DFT results

| compound | space group | functional | result |
|---|---|---|---|
| Pt2 Rh3 Ti4 | C2/m, no. 12 | DFT-r2SCAN | CIELAB lightness 79; CIELAB a* 0.00; CIE b* 0.00; chroma in the CIE L*a*b* colour space 0.00 |
| UMo13P9 | P-6m2 | DFT-r2SCAN | ε_2^inter(3 eV) 18; ε_2^inter(5 eV) 11 |
| Mg6NiMnO8 | P4/mmm | DFT-HSE06 | calculated band gap E_g 3.3 eV |
| Np1 O8 Pb2 Sr1 | Cmmm, no. 65 | DFT-r2SCAN | magnetization M 0.0 μ_B/atom |
| Co1 Ga1 Hf4 | I422, no. 97 | DFT-r2SCAN | plasma frequency ω_p 2.78 eV; Fermi velocity v_F (rms) 2.87 ×10⁵ m/s; product of resistivity and mean free path 20.4 ×10⁻¹⁶ Ω m²; plasma frequency along the direction where it is lowest 1.82 eV; largest principal plasma frequency 4.08 eV; figure of merit ρλ along the optimal transport axis 10.1 ×10⁻¹⁶ Ω m² |
| Ca1 F6 Ti1 | Fm-3m, no. 225 | r2SCAN with spin–orbit coupling | r2SCAN+SOC band gap 5.37 eV |
| Cr2 Ge1 Mn1 N1 | I4/mcm, no. 140 | DFT-r2SCAN | local magnetic moment on Cr 1.85 μB; local magnetic moment on Mn -3.16 μB; local magnetic moment on N -0.06 μB |
| Sr2In3Al | P3m1 | DFT-r2SCAN | C11 89.7 GPa; C12 30.2 GPa; C13 20.2 GPa; C33 59.1 GPa; C44 43.1 GPa; C14 3.1 GPa |
| La2FeSi2 | C2/m | DFT-r2SCAN | average iron spin moment with its induced spin polarisation included 2.25 μB |
| Mo3PtCuN | P213 | DFT-r2SCAN | electric field gradient V_zz at Mo 7.43 ×10²¹ V/m²; η_Q(Mo) 0.76; Mo NQCC (absolute value) 3.95 MHz; maximum molybdenum nuclear quadrupole resonance (NQR) frequency 1.09 MHz; electric field gradient V_zz at Cu 1.78 ×10²¹ V/m²; η_Q(Cu) 0.00 |
| RbNpF5 | C2/c | r2SCAN shifted to the HSE06 gap | direct-transition absorption onset at α = 1 × 10⁴ cm⁻¹ 5.30 eV; calculated absorption threshold measured from the band-gap energy 1.20 eV; direct-transition absorption onset at α = 10 × 10⁴ cm⁻¹ 7.95 eV; direct-transition absorption coefficient α(589 nm) 0.00 per μm; maximum theoretical PV efficiency for a 0.5-micrometer-thick absorber (direct absorption only) 0.0 % |
| Mg1 Se2 Zr1 | P63/mmc, no. 194 | DFT-r2SCAN | Pugh's ductility index (B/G) 1.63; v_l 5.41 km s⁻¹; transverse wave speed c_T 3.14 km s⁻¹; mean sound velocity v_m 3.49 km s⁻¹; Θ_D 381 K; lower limit of lattice thermal conductivity 0.88 W m-1 K-1 |